First-principles data

| formula | symmetry | theory | result |
|---|---|---|---|
| tetragonal KAl(CN2)2 | P-4n2, #118 | r²SCAN | volume 17.9 Å^3/atom |
| hexagonal MoPd2 | P6_3/mmc, #194 | r²SCAN | rigidity modulus 39 GPa; E-modulus 109 GPa |
| SrTe2O7 | P212121 | r²SCAN | calculated band gap Eg 2.32 eV |
| orthorhombic RhNbO4 | Pca2_1, #29 | HSE | calculated direct band gap 2.77 eV; calculated band gap with SOC 2.71 eV |
| monoclinic MgBe2(PO4)2 (100) | P2_1/c, #14 | r²SCAN | surface energy γ 0.67 J/m^2 |
| orthorhombic La2Cu2Pb (061) | Cmmm, #65 | r²SCAN | work function 3.25 eV |
| orthorhombic Y2CoRuGa2 (011) | Pmc2_1, #26 | RPBE | N adsorption energy (RPBE) -0.94 eV |
| trigonal Nd2O2S (neodymium oxysulfide) | P-3m1, #164 | r²SCAN | EST(h⁺) 0.01 eV; depth of the hole polaron level 0.64 eV |